1. antimony at the Σ13 (431)[-111] symmetric tilt boundary of body-centered cubic Mo, area per solute atom of 1.01 nm²: r²SCAN (remark: not checked against measurements) FS segregation energy with the solute staying at the site exposed by cleavage, substitutional site in bulk Mo as zero (negative = bound) -2.71 eV